First-principles data

crystal; space group; system; theory; result
SnO; Cmce; (001) surface; r²SCAN+rVV10; γ_surf 0.21 J/m^2
Ca4Fe9O17; C2; -; Boltzmann equation in r²SCAN+rVV10; "wave-like tunneling fraction of the lattice thermal conductivity at 300 K from the Boltzmann transport equation with r2SCAN 15.20 %; mean relative spectral width of the phonon modes at 300 K from Boltzmann transport theory at the r²SCAN level 2.41 %"
Ca3LaCr2Ti2O12; P1; -; r²SCAN+U with independent particles and r²SCAN+U's gap, at long wavelengths; "long-wavelength birefringence in the independent-particle approximation 2.411; n(0) (IPA) 4.01"
Cu1 S3 Ta1; Pnma; -; r2SCAN; lattice thermal conductivity along the most conductive direction at 300 K (BTE, r2SCAN) 15.08 W m-1 K-1
Mn2 Te4 Zn1; Fd3̄m; double counting: following, bands: r2scan, kelvin: 600, wavelength: 5000; r²SCAN+DMFT at 600 K with no U on the anions, paramagnetic, from the conductivity under 0.5 eV; DMFT plasma energy from the partial conductivity sum rule with a cutoff of 0.5 eV 2.61 eV
Ge2 Sc1; Cmcm; -; r2SCAN; room-temperature resistivity 19.3 micro-ohm cm
S4 Si1 Tl4; Cc; -; HSEsol; cell volume per atom 27.3 A^3/atom
Ge1 H1 Nd1; Cmcm; -; r2SCAN; "D_calc 6.97 g cm⁻³; decomposition energy (negative if stable) -81 meV/atom; N(EF) 0.16 per eV per atom"